RbKO2H2 (space group P21, #4) by HSE06 -> calculated least direct gap 5.55 eV
Zr3Te4 (space group Cmmm, #65) by r²SCAN -> net moment 0.00 μB per atom
CaAg2Cd9 (space group I41/amd), (001) surface by r²SCAN -> surface energy 0.77 J/m²
Li3V2Sb4 (space group P63/mmc), (11-20) surface by r²SCAN -> work function 3.65 eV
CaNi4As2 (space group P42/mnm), (301) surface, no spin by r²SCAN -> work function 3.79 eV
MgKAs (space group P4/nmm, #129) by derived from the RPA on a second structure type (on r2SCAN's orbitals) -> absolute RPA energy difference from the half-Heusler form 382 meV per atom
AsSe2 (space group C2, #5) by r²SCAN -> density 4.46 g/cm³, energy above competing phases 13 meV/atom, cohesive energy 2.75 eV/atom
Cu9Mn3Nd2As7 (space group P-6, #174), (12-30) slab by r²SCAN -> surface energy 1.00 J/m²
stannite CdCu2GeSe4 by derived from ABINIT (r2SCAN) and from the RPA on formation and cohesion (on r2SCAN's orbitals) -> excess of the RPA's formation energy over the functional's -0.016 eV per atom
BaGdSb (space group P4/nmm) by r²SCAN -> density 6.32 g/cm³, energy above competing phases -3 meV/atom, cohesive energy 3.94 eV/atom, states at Fermi level 0.43 per eV per atom
HfGdF7 (space group P21, #4) by HSE06 -> calculated band gap 9.25 eV
RbSi2O5H (space group C2/m, #12) by r²SCAN -> volume 14.7 Å³ per atom